H₃PO₄ attack on a Ti(OH)₃-OTi(OH)₃ cluster representing TiO₂ with Ti–O bond rupture in aqueous medium (4 further explicit waters, etchant at 1 mol/L, a path on which the metal first binds the new group) was studied in B3LYP-D4/C-PCM (remark: this method missed its lab check; a lower path may exist; the metal has fewer neighbors than in many solids, so may react far more easily than its film; the metal may hold too few waters; ωB97M-V's barriers on metals are below measured ones; forms with a further bridge, which can be much lower, were left out), where its rise in G at 25 °C evaluated between the same two points as the ωB97M-V barrier equals 42.1 kJ mol⁻¹.